First-principles data

compound	case	theory	remark	cross section at the 1st of 2 maxima in the O K-edge NEXAFS spectrum [Mb]	σ_peak (O K-edge, 2nd of 2 peaks) [Mb]
amorphous InGaZnO4	O atom (neighbours Zn at 1.99 Å (which has 4 O), In at 2.15 Å (4 O), In at 2.18 Å (5 O), In at 2.34 Å (6 O); 1.94 Å from the defect) at an O vacancy (charge +2; the missing O was bonded to 2 In and 2 Zn; nearest metals Zn at 2.0 Å, In at 2.2 Å, In at 2.5 Å, Zn at 2.6 Å and Ga at 3.1 Å), 1 eV broadening, energy scale calibrated to ZnO's measured peak	LAK with a full core hole on r2SCAN geometries	not checked against measurements; a learned potential made the glass; includes a lasting rearrangement of the glass	1.15	0.66